Computed values

Hf4As2O4BrCl (space group P1) was studied in DFT-PBE, where its avg. distance from Br to its 3 NNs equals 2.814 angstrom. ordered MgBr<sub>0.5</sub>Cl<sub>1.5</sub> (space group Cm, No. 8) was studied in PBE+D3(BJ), where its avg. distance from Br to its 3 NNs equals 2.642 angstrom and its avg. distance from Cl to its 3 NNs equals 2.511 angstrom.